We ran r2SCAN on MgRh2Ge [Pnma] and found that its volumetric mass density is 8.38 g/cm^3, its decomposition energy ΔE_d (compound minus competing phases) is 94 meV/atom, its atomisation energy per atom is 4.66 eV per atom and its D(E_F) is 0.48 per eV per atom.
When Nd2Rh3CuGe4 [C222] is calculated with r2SCAN, the average volume per atom is 17.9 Å³ per atom.